DFT results

trigonal Pt<sub>7</sub>IrO<sub>15</sub>F (P3<sub>2</sub>) was studied in B3LYP, where its calculated E<sub>g</sub> equals 0.80 eV.

cubic Pd<sub>8</sub>H<sub>7</sub> (Fm-3m) was studied in DFT-r2SCAN, where its calculated E<sub>g</sub> equals 0.00 eV.

Within DFT-HSE06, monoclinic In<sub>2</sub>Ti<sub>2</sub>O<sub>7</sub> (C2/m) is found to have a calculated E<sub>g</sub> of 4.86 eV.

orthorhombic PtTeO<sub>3</sub> (Pnma) was studied in HSE06+D3, where its calculated E<sub>g</sub> equals 2.50 eV.

Within DFT-HSE06, orthorhombic Cd<sub>31</sub>MoTe<sub>24</sub>Se<sub>8</sub> (Cmm2) is found to have a calculated E<sub>g</sub> of 0.61 eV.

Within DFT-r2SCAN, trigonal HgMo<sub>2</sub>Se<sub>4</sub> (P-3m1) is found to have a calculated E<sub>g</sub> of 0.73 eV.

Within DFT-HSE06, tetragonal Mg<sub>4</sub>ZnS<sub>5</sub> (I4/m) is found to have a calculated E<sub>g</sub> of 2.93 eV.

Within DFT-HSE06, monoclinic GdY<sub>2</sub>Sc<sub>2</sub>ZrO<sub>8</sub>(O<sub>2</sub>)<sub>2</sub> (Cm) is found to have a calculated E<sub>g</sub> of 2.78 eV.

Within DFT-HSE06, CaMgZr12O26 (R-3) is found to have a calculated E<sub>g</sub> of 5.39 eV.

double perovskite Ba<sub>2</sub>SmSbO<sub>6</sub> was studied in DFT-r2SCAN (remark: 4f levels left out), where its calculated E<sub>g</sub> equals 4.78 eV.

Within DFT-HSE06, orthorhombic La<sub>3</sub>NbO<sub>7</sub> (Pnma) is found to have a calculated E<sub>g</sub> of 4.48 eV. Experimentally, La3NbO7 (phase not stated) has a band gap of 3.9 eV (powder).

orthorhombic manganese monosilicide (Pnma) was studied in DFT-r2SCAN, where its calculated E<sub>g</sub> equals 0.00 eV. As measured, MnSi (P213) has a band gap of 0 eV (a metal, no gap).